Computed values

Crystal & System & Method & Remark & Principal ¹¹⁹Sn hyperfine value (smallest in size) [MHz] & Principal ¹¹⁹Sn hyperfine value (middle in size) [MHz] & Principal ¹¹⁹Sn hyperfine value (largest in size) [MHz] \\
\hline
tetragonal rutile tin(IV) oxide & Zn_Sn defect, charge 0, spin 1, about C2v symmetry, nucleus: Sn with 6 O at 1.99 to 2.16 Å, 2.16 Å from the atom with the most spin, mean of 2 alike & HSE06 & a lower, rearranged state exists; the isotropic part lacks core polarization & 57.5 & 60.4 & 68.5 \\